With DFT-PBEsol, we obtain for a (0001)-oriented hexagonal PdCu3Ga3 surface in P63/m (8.3 Å slab) a near-Fermi-level density of states (DOS, window half-width ≈ 0.2 eV) of 0.400 states/eV per atom.